{"compound": "BiInNbTe5", "space_group": "No. 1", "method": "r2SCAN+rVV10", "remark": "the magnetic order is undecided", "maximum local moment m_max [μB]": 0.13, "μ_0M_s [T]": 0.00, "spin polarization ratio at the Fermi energy (absolute value) [%]": 6, "ferromagnetic stabilization energy relative to the lowest competing magnetic order [meV per magnetic atom]": 2}
{"compound": "Ca2RhO4", "space_group": "No. 139", "method": "r2SCAN meta-GGA", "remark": "the magnetic order is undecided", "maximum local moment m_max [μB]": 0.57, "μ_0M_s [T]": 0.14, "spin polarization ratio at the Fermi energy (absolute value) [%]": 93, "ferromagnetic stabilization energy relative to the lowest competing magnetic order [meV per magnetic atom]": 1}
{"compound": "RuSiO5", "space_group": "C2/c", "method": "r2SCAN+rVV10", "remark": "the magnetic order is undecided", "maximum local moment m_max [μB]": 0.99, "μ_0M_s [T]": 0.00, "spin polarization ratio at the Fermi energy (absolute value) [%]": 0.00, "ferromagnetic stabilization energy relative to the lowest competing magnetic order [meV per magnetic atom]": -1}
{"compound": "CaNb2S6", "space_group": "No. 1", "method": "r2SCAN meta-GGA", "maximum local moment m_max [μB]": 0.29, "μ_0M_s [T]": 0.00, "spin polarization ratio at the Fermi energy (absolute value) [%]": 0.00, "ferromagnetic stabilization energy relative to the lowest competing magnetic order [meV per magnetic atom]": -9}
{"compound": "Li3PdTe2", "space_group": "Immm", "method": "r2SCAN meta-GGA", "maximum local moment m_max [μB]": 0.25, "μ_0M_s [T]": 0.00, "spin polarization ratio at the Fermi energy (absolute value) [%]": 0.00, "ferromagnetic stabilization energy relative to the lowest competing magnetic order [meV per magnetic atom]": -5}
{"compound": "CuVO2", "space_group": "No. 166", "method": "r2SCAN+rVV10", "remark": "the magnetic order is undecided", "maximum local moment m_max [μB]": 1.42, "μ_0M_s [T]": 0.00}
{"compound": "Sr6C", "space_group": "No. 2", "method": "r2SCAN meta-GGA", "remark": "the magnetic order is undecided", "maximum local moment m_max [μB]": 0.07, "μ_0M_s [T]": 0.01, "spin polarization ratio at the Fermi energy (absolute value) [%]": 37}
{"compound": "TcClF3", "space_group": "No. 14", "method": "r2SCAN+rVV10", "maximum local moment m_max [μB]": 1.50, "μ_0M_s [T]": 0.00, "ferromagnetic stabilization energy relative to the lowest competing magnetic order [meV per magnetic atom]": -22}